HAlSeO5 [C2/c] | HLE17 | calculated bandgap energy 3.62 eV
Cd₃Mg₃S₂Se₄ [P3m1], uniaxial [112̄0] strain of -3% | HSE06 | calculated bandgap energy 2.13 eV
phosphorus(III) fluoride [Ama2], +1.5% isotropic strain within the (100) plane | QSGW | calculated bandgap energy 11.33 eV
WAlO4 [Cmmm], -0.75% uniaxial strain along [010] | HSE06 | calculated bandgap energy 0.00 eV
FeIrPtGa [F-43m] | PBEsol+DMFT | calculated bandgap energy 0.00 eV
C10H24Cu2N4O8 [P-1], at 8 GPa | LDA (remark: not the ground state) | calculated bandgap energy 0.22 eV
Ca₂ScO₃F [P4/nmm] | WC | calculated bandgap energy 3.79 eV
nitrogen monosulfide [P2₁/c] | r²SCAN+D3(BJ) | calculated bandgap energy 3.04 eV
Zr₆AlCrO₂ [Amm2], at a pressure of 4 GPa | PBEsol+DMFT | calculated bandgap energy 0.00 eV
Ti2Ta2S5Se3 [P3m1], at 3 GPa | HSE06+D3(BJ) | calculated bandgap energy 0.00 eV
Ga₂AlB₂N₅ [Imm2], +5.4% shear, axes [010] and [001] | r²SCAN | calculated bandgap energy 3.41 eV
hafnium triselenide [Cmcm], -1% isotropic strain within the (010) plane | HSE03 | calculated bandgap energy 0.58 eV [measured: unstrained HfSe3 (ZrSe3 type, P21/m): optical gap 1.02 eV (diffuse reflectance spectroscopy)]
W2Nb3Ni [Pmmm], on the lattice of W2Mo3Ni | r²SCAN | calculated bandgap energy 0.00 eV
KInBr₃ [R3̄], same cell size and shape as KInCl₃ | LDA | calculated bandgap energy 0.86 eV
NaTi2Cl6 [P-31m] | SCAN | calculated bandgap energy 0.00 eV
Re3S3Se2Te [P3m1] | rev-vdW-DF2 | calculated bandgap energy 0.00 eV
gahnite (zinc aluminate), +1.2% isotropic strain within the (111) plane | r²SCANh | calculated bandgap energy 5.44 eV
C14H10N4S4 [C2/m] | r²SCAN+D3(BJ) | calculated bandgap energy 0.00 eV
ordered Hg₀.₈Mg₀.₂Se₀.₈Te₀.₂ [Imm2] | HSE06 | calculated bandgap energy 0.34 eV
Li₂HgSiSe₄ [Fmm2] | LAK | calculated bandgap energy 1.89 eV
Ta2MoOs [Fm-3m] | revTPSS | calculated bandgap energy 0.00 eV
B₄NP₂As [P3m1] | optB88-vdW | calculated bandgap energy 0.00 eV
Ag2CdSnSTe3 [Cm], Cm order with 67% unlike pairs | evGW0@r²SCAN | calculated bandgap energy 0.35 eV
C₁₂H₈N₂O₄ [P1̄], at a pressure of 1 GPa | HSE06+D3 | calculated bandgap energy 3.40 eV